compound	space group	system	method	remark	result
CuAgSr4O8	C2/m	(001) in-plane biaxial strain of -4.5%	PBE	-	strain energy per atom 40.87 meV atom⁻¹; average in-plane stress (tensile positive) -11.19 GPa
Nb2LiKO6	R3m	under biaxial strain of +1.6% in the (0001) plane, other dimensions fixed	PBE	-	strain energy per atom 3.241 meV atom⁻¹; average in-plane stress (tensile positive) 1.833 GPa
ZnCs2SeSO6	R-3m	(0001) in-plane biaxial strain of -0.5%	MACE-MPA-0 (machine-learned potential)	-	strain energy per atom 0.337 meV atom⁻¹; average in-plane stress (tensile positive) -0.594 GPa
TaWTe4	-	two-dimensional structure, biaxial in-plane strain ε = +0.75%	PBE	doubtful	strain energy per atom 1.258 meV atom⁻¹
WTiLiO5	Amm2	-1.5% [001] uniaxial strain	PBEsol	-	strain energy per atom 1.198 meV atom⁻¹; axial stress under uniaxial loading (tensile positive) -1.752 GPa
C54 TiSi2	Fddd	-1.5% [100] uniaxial strain	MACE-MPA-0 (machine-learned potential)	-	strain energy per atom 2.263 meV atom⁻¹; axial stress under uniaxial loading (tensile positive) -3.533 GPa
AlIn2As2Sb	Imm2	applied [010]–[001] shear of +0.75%	PET-OMAD-S (machine-learned potential)	-	strain energy per atom 0.172 meV atom⁻¹; shearing stress 0.254 GPa
WS3	Pm-3m	(001) in-plane biaxial strain of +4.5%	PBEsol	doubtful	strain energy per atom 66.74 meV atom⁻¹